Calculated properties

compound	space group	system	theory	near-Fermi-level density of states (DOS, window half-width ≈ 0.4 eV) [states/eV per atom]	total spin magnetic moment of the cell [μB]	largest on-site spin moment [μB]
Ga4Mn	R-3m, No. 166	Si_Ga defect, on 1 of 24 sublattice sites	r2SCAN	0.255	0.000	1.821